formula, space group, system, functional, length of the defect's O-La bond [Å], net spin magnetic moment [μB]
CaF₂, "Fm3̄m, no. 225", "oxygen–lanthanum defect pair (O_F–La_Ca), charge 0, C3v symmetry", r2SCAN, 2.180, 0